Computed values

We ran r²SCAN+rVV10 on the AsH3/cubic TaN(100) adsorption system (bare surface, distorted) (molecular adsorption, coverage 0.65 nm⁻²) (remark: this method missed its lab check; the thin slab distorts; the surface is metastable, as it has a lower form; at best metastable, as a reacted form is lower in r2SCAN+rVV10) and found that its adsorption energy, defined as E(adsorbate/surface) − E(surface) − E(free adsorbate) is -0.78 eV.

When the reaction Si-C + NH3 → Si-NH2 + H-C of one molecule with one Si-C bond in amorphous SiBCN with 8% H (modelled as Si28B24N54C8H10) (at one 1.88 Å bond picked as typical, with the attacked Si bonded to 3 N and 1 C, and the leaving C to 1 B and 3 Si at angles of 77°, 99° and 115° to the bond) is calculated with r²SCAN+rVV10 (remark: the glass is a bond-switching model; this glass's gap and easiest reactions may be those of defects; the highest of 2 saddles; the H passes by way of another atom; a higher saddle may lie on the way; the search may have missed a lower form), the theoretical Eg(Γ) at the transition state is 2.68 eV.

When subsurface H migration toward the (0001) surface of Ru (1.7 H nm⁻², initial state: lowest-energy site 2.15–4.3 Å deep, final state: lowest-energy site ≤ 2.15 Å deep) is calculated with BEEF-vdW on rescaled rev-vdW-DF2 geometries, the overall ΔE‡ (no ZPE correction) is 0.64 eV.

When hafnium-site iron (Fe_Hf) in HfO4Zr in Pc (polar orthorhombic phase, Hf and Zr in alternate (001) planes, charge +2, spin 2, about C1 symmetry, nucleus: O with 1 Fe at 1.83 Å and 2 Zr at 2.14 to 2.22 Å, 1.83 Å from the atom with the most spin) is calculated with DFT-HSE06 (remark: a lower, rearranged state exists; the ground state is unsure), the ¹⁷O isotropic hyperfine coupling constant is -4.85 MHz, the anisotropic part b of the ¹⁷O hyperfine interaction (A∥ = a_iso + 2b) is 5.18 MHz, the ¹⁷O quadrupolar coupling constant CQ is -7.51 MHz, the asymmetry parameter η is 0.28, the local spin population from Voronoi analysis is 0.010 electrons and the Ns↑ − Ns↓ in the atom's PAW sphere is 0.002 electrons.

We ran r²SCAN+rVV10 on the reaction SiH4 → SiH3* + H* (opening one of the surface's Si-Si bonds) on Si(100)-(2×1):Cl with one Cl per dimer atom (1.18 nm² supercell) and found that its length of the new Si-Si bond in the product is 2.36 Å and its interatomic distance across the newly formed H–Si bond in the relaxed product is 1.50 Å.

We ran HISS on O vacancy in the vicinity of the a-InGaZnO4/a-SiO2 interface (a-InGaZnO4 side, 6.3 Å from interface 2, local coordination 2 In + 2 Zn, Fermi level at the valence band maximum of a-InGaZnO4, O2 molecule reference) (remark: one site in one model; not converged with the cell's size; an unsure charge correction; a lower structure may be missing; not checked against measurements) and found that its E^f (q = +2) is -3.34 eV.

We ran RPBE//PBE0-D3(BJ) on the gas-phase reaction Cu(acac)2 → Cu(acac) + acac (acac: acetylacetonate) (remark: not checked against measurements) and found that its ΔH_rxn at 298 K is 244.6 kJ/mol.

We ran RPBE//rev-vdW-DF2 on Ru(chd)(CO) adsorbed on Al-terminated RuAl(100) (chd: 1,3-cyclohexadiene) (remark: the same calculation in rev-vdW-DF2 missed its lab check) and found that its formation energy relative to Ru(s), CH4(g), H2O(g) and H2(g) is 7.98 eV.

When a complex of gallium-site iron and the gallium vacancy (Fe_Ga–V_Ga) in GaN (in the lowest-energy configuration along its migration path) is calculated with DFT-PBEsol (remark: a rival form or path lies close; not checked against measurements), the relaxation volume ΔV_rel of the -3 charge state, Fermi energy at the valence band edge is 4.3 Å³ and the V_rel (q = -3, EF = CBM) is -12.5 Å³.

We ran PBE0-D3(BJ)//ωB97X-D3(BJ) on gaseous GaH2(NEt2) (name: (diethylamido)dihydridogallium) and found that its ionisation energy (vertical) is 8.00 eV.

We ran RPBE on rescaled r²SCAN geometries on a free-standing 3.04 nm thick (110) film of NiAl in Pm-3m (15 atomic layers, with 8.6 H atoms/nm² adsorbed in an ordered layer on the top face, 300 K, current along [001]) (remark: not checked against measurements) and found that its conductance per unit width in the ballistic limit (Fermi energy shifted by -0.2 eV) is 33.6 G₀/nm, its conductance per unit width in the ballistic limit (Fermi energy shifted by -0.1 eV) is 33.1 G₀/nm, its conductance per unit width in the ballistic limit (Fermi energy shifted by +0.1 eV) is 31.2 G₀/nm and its conductance per unit width in the ballistic limit (Fermi energy shifted by +0.2 eV) is 29.0 G₀/nm.

We ran r²SCAN-D4//ωB97X-D3(BJ) on the gas-phase ion-pair formation e⁻ + Si(iPr)F3 → SiF3⁻ + iPr⁺ + e⁻ (remark: not checked against measurements) and found that its thermodynamic threshold (T = 0 K) is 8.91 eV.

When an O atom (bonded to 1 Ga and 2 Zn; to 1 Ga and 3 Zn without the defect; 2.68 Å from the defect) at an O vacancy (charge +2; the missing O was bonded to 1 Ga and 2 Zn; nearest metals Zn at 2.6 Å, Zn at 2.8 Å, Zn at 2.9 Å, Ga at 2.9 Å and Ga at 3.5 Å) in amorphous InGaZnO4 (a-InGaZnO4) is calculated with HSE06 on r²SCAN geometries (remark: such values missed their lab check; a learned potential made the glass), the nuclear quadrupole coupling constant C_Q of ¹⁷O is 4.78 MHz.

When a Zn atom (bonded to 4 O; 2.37 Å from the defect) at an O vacancy holding one H (charge +1; as H on metal; the missing O was bonded to 1 In and 3 Zn; nearest metals Zn at 1.8 Å, In at 2.1 Å, Zn at 2.4 Å, Zn at 2.4 Å and In at 3.6 Å) in non-crystalline In–Ga–Zn oxide with [In]:[Ga]:[Zn] = 5:1:6 is calculated with HSE06 on r²SCAN geometries (remark: such values missed their lab check; a learned potential made the glass), the C_Q (e²qQ/h) of ⁶⁷Zn is 27.0 MHz.

We ran scalar-relativistic r²SCAN on an isolated pair of neutral Mn and Re atoms (lowest electronic state found) and found that its highest occupied molecular orbital energy at a separation of 0.3 Å is -5.53 eV, its highest occupied molecular orbital energy at a separation of 0.35 Å is -6.23 eV, its highest occupied molecular orbital energy at a separation of 0.4 Å is -4.93 eV, its highest occupied molecular orbital energy at a separation of 0.45 Å is -4.21 eV, its highest occupied molecular orbital energy at a separation of 0.5 Å is -3.91 eV and its highest occupied molecular orbital energy at a separation of 0.6 Å is -3.01 eV.

When a free-standing graphene sheet with one Ne atom on it and a V6 pore (one missing hexagon) whose 6 edge atoms are replaced by N is calculated with transition-state theory on RPBE-D3(0) on r²SCAN+rVV10 geometries (remark: not checked against measurements; rough, by a factor of ten or more; no tunnelling), the decadic logarithm of the sheet penetration rate (s⁻¹ per opening, from free gas at 1 bar, 25 °C) is 3.4 and the decadic logarithm of the sheet penetration rate (s⁻¹ per opening, from free gas at 1 bar, 400 °C) is 5.4.